Computed values

Ca3BrCl5 (Amm2, No. 38) by PBEsol → shear modulus (VRH average) 15.94 GPa, Young's modulus (Voigt–Reuss–Hill average) 41.39 GPa, VRH Poisson's ratio 0.298, speed of sound (longitudinal, polycrystalline) 4.340 km/s, speed of sound (shear waves, polycrystal) 2.327 km/s
Co2WSi6 (C222, No. 21) by SCAN+rVV10 (remark: doubtful: it includes the strain energy of another functional's geometry) → enthalpy of formation 0.0 eV per atom
VCrNi10 (C2/m, No. 12) by PBEsol → net magnetic moment μ 0.1 μB per atom
Pb2SSe (I4_1/amd, No. 141), P = 3 GPa by AM05 → lowest zone-center optical phonon frequency (negative if imaginary) 37.66 1/cm
Sr2Se3 (I4_1md, No. 109) by SOGGA → shear modulus (VRH average) 19.01 GPa, Young's modulus (Voigt–Reuss–Hill average) 49.28 GPa, c11 77.95 GPa, c12 6.26 GPa, c13 29.50 GPa
NbTiPd2Cu2Al2 (P-4m2, No. 115) by PBEsol → volume 14 Å³ per atom
RbNa2SbO4 (I-42m, No. 121) by r2SCAN+D3(BJ) → lowest zone-center optical phonon frequency (negative if imaginary) 110.5 1/cm, direction-averaged optical dielectric constant 2.728, directionally averaged long-wavelength refractive index 1.652, signed birefringence (nε − nω) 0.017
Ruddlesden-Popper Ba2ZrO4 (I4/mmm, No. 139), P = 12 GPa by LDA → direction-averaged optical dielectric constant 4.612, directionally averaged long-wavelength refractive index 2.147, signed birefringence (nε − nω) 0.043
TiMn2Ga (Fm-3m) by r2SCAN+rVV10 (remark: doubtful) → net magnetic moment μ 1.2 μB per atom
Ru3Si2 (P-3m1) by WC → electronic density of states near the Fermi level (within about 0.2 eV) 1.046 states/eV per atom
GaAl2BP4 (R3m, No. 160), constrained to the GaAl2BAs4 lattice by HSE06 → calculated minimum direct band gap 1.387 eV
Cu3Au-type PtCu3, P = 3 GPa by EAM (force field) → volume 12 Å³ per atom
lithium zinc arsenide (P4/nmm, No. 129) by PBEsol (remark: without LO-TO splitting) → maximum zone-center phonon frequency (no LO-TO splitting) 316 1/cm
Ca3Ga2O6 (I4/mmm, No. 139), P = 6 GPa by r2SCAN+SOC → volume 12 Å³ per atom
Sr4CdHgAs4 (Cm, No. 8) by HISS → average electron effective mass 0.12 m0
MgZn2Se3 (P3m1, No. 156) by r2SCAN → length of lattice vector a 4.067 Å, c lattice constant 10.00 Å, ρ_calc 4.543 g cm⁻³, nearest-neighbor distance averaged over all atoms 2.470 Å
MgNbVO2F8 (Cm, No. 8), ε_[100] = +2.4%, uniaxial by rVV10 → strain energy Es 1.117 meV atom⁻¹, applied uniaxial stress (σ > 0 for tension) 0.989 GPa
In6AsP2Sb3 (C2/m, No. 12) by HISS → volume 24 Å³ per atom
Hf6NiSb2 (P-62m, No. 189) by PET-OMat-S (machine-learned potential) → enthalpy of formation -0.5 eV per atom
MgCaO2 (R-3m, No. 166), biaxially strained by -0.8% in the (0001) plane by EV93 → direction-averaged optical dielectric constant 3.483, directionally averaged long-wavelength refractive index 1.866, signed birefringence (nε − nω) 0.004
Sn3MgSe2Te2 (R3m, No. 160) by MS-B86bl → calculated E_gap 0.0 eV
SrCa5S2Se4 (C2/m, No. 12) by rev-vdW-DF2 → hole eff. mass (directional harmonic avg.) 0.458 m0
Mo3Cr (Immm, No. 71), ε_biax = +2% in the (001) plane, all other strains zero by SevenNet-0 (machine-learned potential) (remark: doubtful: it relaxed to a cell whose proportions differ from the given one's by over 8%) → strain energy Es 17.08 meV atom⁻¹, direction-averaged in-plane stress σip (positive for tension) 8.684 GPa
Ag2PdSn (Amm2, No. 38), constrained to the Ag2InSn lattice by HSE06 → calculated E_gap 0.0 eV